Computed values

| compound | case | method | remark | result |
|---|---|---|---|---|
| D022 Al3Ti(112) / 7 atomic planes of N-terminated rock-salt TiN(111) / D022 Al3Ti(112) junction | lowest layer named first, shared in-plane supercell holding 3:10:3 surface cells, peak strain 2.9%, angle between close-packed rows across the lower interface 28°, across the upper 28°, metal on both sides oriented alike | LAK + Landauer transport | the same calculation in r2SCAN missed its lab check on sharp joins of pure metals; an idealized interface; a lower structure may exist | ASR (area-specific resistance) 6.75 fΩ m²; mean electron reflectivity 77.8 %; conductance per area from the Landauer formula 0.1153 ×10¹⁵ S/m² |
| Ti(CH₃)Cl₃* → Ti(CH₃)Cl₂* + Cl* on Si-terminated C54-TiSi₂(111) with 17.6 H/nm² preadsorbed | supercell area of 1.36 nm² | RPBE//rev-vdW-DF2 | the layer has a lower arrangement that the search missed; the barrier may be far too high, as the path may not begin at the reactant's lowest pose; the saddle has no imaginary mode on a rigid slab; the surface itself rearranges; the search may have missed a lower arrangement of the layer; may include a further rebuilding of the surface | ETS − E(gas-phase reactant) 1.48 eV; change in transition-state energy from the clean surface, with both energies relative to the gas 0.50 eV |